- hexagonal ZnIrNb (P-62m): HSE06 (remark: doubtful: it includes the strain energy of another functional's geometry) E_f -0.50 eV atom⁻¹
- K2AcScSe4 (P2/m): PBEsol E_f -1.65 eV atom⁻¹
- tetragonal Cd₄S₂SeTe (I-42m): vdW-DF3-opt2 E_f -0.56 eV atom⁻¹
- Ca2Rh3Cu2B4 (Fmmm): PBEsol E_f -0.27 eV atom⁻¹
- monoclinic PtMo₂S₆ (C2/m): rev-vdW-DF2 (remark: doubtful: it includes the strain energy of another functional's geometry) E_f -0.70 eV atom⁻¹
- rhombohedral CrMo₂TaO₆ (R3): PBEsol (remark: doubtful) E_f -1.90 eV atom⁻¹
- tetragonal HgBeMg₂Te₄ (P-42m): r2SCAN+D3(BJ) E_f -0.63 eV atom⁻¹
- rhombohedral SnSr₄Se₅ (R-3m): PET-MAD-S 1.6 (machine-learned potential) E_f -1.98 eV atom⁻¹
- monoclinic Mo₁₀NbTa (C2/m): PET-MAD-S 1.6 (machine-learned potential) E_f -0.06 eV atom⁻¹
- CaHfO3 (Cmcm): LAK (remark: doubtful: it includes the strain energy of another functional's geometry) E_f -3.70 eV atom⁻¹; vs observed: CaHfO3 (Pnma): formation enthalpy -425.1 kcal/mol, or -3.687 eV/atom (298 K)
- rhombohedral Ga₂AgLa (R-3m): PBEsol E_f -0.49 eV atom⁻¹
- CaPdAuGa (R3m): PET-OMAD-S (machine-learned potential) E_f -0.63 eV atom⁻¹
- GaGePb (R-3m): r2SCAN+SOC E_f 0.20 eV atom⁻¹
- CaSnTeO6 (P312): r2SCAN E_f -1.95 eV atom⁻¹
- tetragonal In₅PdCa (P4/mmm): PBEsol E_f -0.41 eV atom⁻¹
- monoclinic AlIn₂Sb₃ (Cm): r2SCAN E_f 0.02 eV atom⁻¹
- tetragonal Rh₄Ru₂Sc₃Zr₃ (I4/mmm): r2SCAN E_f -0.91 eV atom⁻¹
- rhombohedral MoTiC (R-3m): HSE06 E_f -0.48 eV atom⁻¹
- hexagonal Co₂CuAgO₄ (P-6m2): PBEsol E_f -0.88 eV atom⁻¹
- trigonal CdLiCsS₂ (P3m1): MS1 E_f -1.09 eV atom⁻¹
- orthorhombic Al₄Cu₂Pt (Cmmm): r2SCAN E_f -0.51 eV atom⁻¹
- monoclinic tungsten(IV) oxide (WO₂) (P2₁/c): HSE06 (remark: doubtful: it includes the strain energy of another functional's geometry) E_f -1.57 eV atom⁻¹; vs observed: formation enthalpy -570 kJ/mol, or -1.97 eV/atom (298 K)
- tetragonal Al₃InNi₄ (P4/mmm): LDA E_f -0.57 eV atom⁻¹
- cubic Sn₂C (Fm-3m): r2SCAN E_f 1.50 eV atom⁻¹
- rhombohedral Al₃Pd₄La (R-3m): optB88-vdW E_f -0.87 eV atom⁻¹
- orthorhombic PbZnCu₂S₂Se₂ (Fmm2): r2SCAN+SOC E_f -0.43 eV atom⁻¹
- tetragonal RuW₂Ta₂ (I4/mmm): vdW-DF2 E_f -0.21 eV atom⁻¹
- tetragonal NiTa (P4/nmm): r2SCAN E_f -0.24 eV atom⁻¹
- tetragonal TaZr₃Si₄Te₄ (I4mm): SCAN+rVV10 E_f -0.72 eV atom⁻¹
- monoclinic NaRbGe₂H₆ (Pm): r2SCAN+D3(BJ) (remark: doubtful: it includes the strain energy of another functional's geometry) E_f -0.13 eV atom⁻¹
- Zr3RhIn3Ge2 (P-62m): optB88-vdW (remark: doubtful: it includes the strain energy of another functional's geometry) E_f -0.35 eV atom⁻¹
- monoclinic TiNbSiGe₃ (C2): PBEsol E_f -0.51 eV atom⁻¹